Simulation summary

SrRu2Si2 (I4/mmm) by r2SCAN meta-GGA -> mean interband ε2 from 800 to 2500 nm 26
Re$_4$Al$_{11}$ (P$\bar{1}$, triclinic) by r2SCAN meta-GGA -> interband ε2 (0.5 eV) 6.9, interband ε2 (0.75 eV) 5.1, interband ε2 (1 eV) 5.1, interband ε2 (1.25 eV) 5.3, interband ε2 (1.5 eV) 5.7, interband ε2 (2 eV) 11
CsCdAs (P4/nmm, tetragonal) by r2SCAN+rVV10 shifted to the HSE06 gap -> computed onset above band gap 0.56 eV, onset of direct absorption at 10 per μm 2.44 eV, direct absorption at 589 nm 7.5 per μm, efficiency of an ideal solar cell 0.5 μm thick by direct absorption 16.5 %
Co$_5$Ga (C2/m, monoclinic) by r2SCAN meta-GGA -> net magnetic moment 1.4 μB/atom
C$_8$H$_8$Ag$_2$N$_6$O$_{11}$Zn (P$\bar{1}$, triclinic) by r2SCAN+rVV10 -> hole mass (at 24° from [01−1]) 10 m_e, hole mass (at 3° from a) 19 m_e
BaPd3P2 (C2/m) by r2SCAN meta-GGA -> mean Bader basin volume (Ba) 25.9 Å³, mean Bader basin volume (Pd) 17.5 Å³, mean Bader basin volume (P) 19.6 Å³
Tl2AuCl4 (P4/mmm) by r2SCAN+rVV10 -> electrons per atom (filled shells, Tl 6s) 2.0, band centre from the valence band top (filled shells, Tl 6s) -3.75 eV, electrons per atom (filled shells, Tl 6p) 0.8, electrons per atom (filled shells, Au 5d) 9.3, band centre from the valence band top (filled shells, Au 5d) -3.81 eV, electrons per atom (filled shells, Cl 3p) 5.4
SrSc$_2$S$_4$ (Pnma, orthorhombic) by r2SCAN meta-GGA -> gap slope with pressure -32.5 meV/GPa, computed gap slope with log volume 2.43 eV, computed least direct gap slope with log volume 2.43 eV, hydrostatic bulk modulus 75.0 GPa
BaRhAl2 (Cmcm) by r2SCAN meta-GGA -> computed band gap 0.0 eV
Na3CeHo2S6 (C2/m) by r2SCAN meta-GGA -> volume 23 Å³/atom
orthorhombic La$_2$CoO$_4$ by r2SCAN+U shifted to the HSE06 gap -> refractive index at 589 nm (along a) 2.17, refractive index at 589 nm (along b) 2.23, refractive index at 589 nm (along c) 2.22
Sc2InAl (Pmmm) by r2SCAN meta-GGA -> bulk modulus 77 GPa
PdCu$_4$ (P4$_2$/m, tetragonal) by r2SCAN meta-GGA -> states at the Fermi level 0.30 per eV per atom
Zr6RuSb2 (P-62m) by r2SCAN meta-GGA -> mean Bader basin volume (Zr) 17.8 Å³, mean Bader basin volume (Ru) 27.2 Å³, mean Bader basin volume (Sb) 30.9 Å³
Ba$_3$PuTe$_4$ (Cmmm, orthorhombic) by HSE06 hybrid DFT -> computed gap of one spin 2.20 eV
Rb$_2$MnU$_2$Se$_6$ (C2/m, monoclinic) by r2SCAN+rVV10 -> mean Bader basin volume (Rb) 29.2 Å³, mean Bader basin volume (Mn) 13.3 Å³, mean Bader basin volume (U) 20.7 Å³, mean Bader basin volume (Se) 36.9 Å³